{"compound": "mono-H-terminated Si(111), one H per top-layer Si", "system": "etch step (*Si)SiF3 + HCl(g) → *SiH + SiClF3(g) (HCl breaking the last Si-Si back bond; once the site has reacted with 2 HF), 1.15 nm² slab cell", "method": "RPBE//r2SCAN+rVV10", "remark": "not checked against measurements", "adsorption energy before reaction (negative if bound) [eV]": 0.00, "reaction energy (from the separated reactants to the separated products, at the best site found) [eV]": -1.52}
{"compound": "amorphous SiO2 with 4.1 OH per nm²", "system": "etch step (*O)2SiF2 + HF(g) → (*O)SiF3 + *OH (HF breaking the Si-O back bond, with a neighbouring group of the surface as the proton's relay), at a site where one Si atom starts bonded to F at 1.58, F at 1.58, O at 1.59, O at 1.61 Å, 1.45 nm² cell", "method": "r2SCAN+rVV10", "remark": "not checked against measurements; one patch of a glass that a learned potential made; one site of one small amorphous model; the surface is metastable, as it has a lower form", "adsorption energy before reaction (negative if bound) [eV]": -0.64}